Calculated properties

monoclinic Rb$_{2}$H$_{2}$Se (C2/c) was studied in r2SCAN, where its average electron effective mass equals 0.70 m₀.

Within PBEsol, monoclinic LaAg$_{3}$Si (Cm) (on the lattice of LaAg3Ga) is found to have a mean density of states in a window of roughly ±0.2 eV centred on E$_{F}$ of 0.437 states/eV per atom, a free-carrier plasma energy averaged over all directions of 3.461 eV and an orientation-averaged ρλ product of 22.12 10⁻¹⁶ Ω m².

Within HSE06, rhombohedral K$_{5}$AuAs$_{2}$ (R$\bar{3}$m) is found to have a calculated energy band gap of 1.34 eV.

Within HSEsol, rhombohedral La$_{6}$MoO$_{12}$ (R$\bar{3}$) (at 4 GPa) is found to have a calculated minimum direct energy gap of 3.690 eV.

Within HSE06, monoclinic Al$_{4}$NPAs$_{2}$ (Pm) (on the lattice of Ga4NPAs2) is found to have a calculated energy band gap of 0.38 eV.

CsKPdGe2 (P-6m2) (-1% biaxial strain in the (10-10) plane) was studied in HSE06 (remark: without LO-TO splitting), where its top zone-centre optical mode equals 414 cm⁻¹.

Within r2SCAN, monoclinic La$_{3}$YSc$_{2}$Se$_{3}$S$_{3}$ (Cm) (on the lattice of La3YLu2Se3S3) (remark: without LO-TO splitting) is found to have a top zone-centre optical mode of 291 cm⁻¹.

Cu3Au-type Pt$_{3}$Cd was studied in HSE06 (remark: doubtful), where its mean density of states in a window of roughly ±0.2 eV centred on E$_{F}$ equals 0.776 states/eV per atom and its average Fermi velocity equals 4.990 10⁵ m/s.

Within MACE-MPA-0 (machine-learned potential), CaMnS2O8 (C2/m) (remark: without LO-TO splitting) is found to have a top zone-centre optical mode of 1163 cm⁻¹.

Within PBEsol, hexagonal TiNbSiC (P6$_{3}$mc) is found to have a mean density of states in a window of roughly ±0.2 eV centred on E$_{F}$ of 0.408 states/eV per atom, a G$_{H}$ of 101.0 GPa, a Young's modulus (Voigt–Reuss–Hill average) of 259.3 GPa, an elastic stiffness constant C$_{11}$ of 282.9 GPa, an elastic stiffness constant C$_{12}$ of 147.7 GPa and an elastic stiffness constant C$_{13}$ of 148.5 GPa.

Within MACE-MPA-0 (machine-learned potential), monoclinic MgCuAl$_{4}$ (C2/m) (on the lattice of MgAgAl4) is found to have a lowest optical phonon frequency at Γ (imaginary shown as negative) of 32.80 cm⁻¹.

orthorhombic GdScO$_{3}$ (Pnma) (+3% uniaxial strain along [100], other dimensions held) was studied in PBEsol, where its largest on-site spin moment equals 6.856 Bohr magnetons and its uniaxial stress (tension positive) equals 9.067 GPa.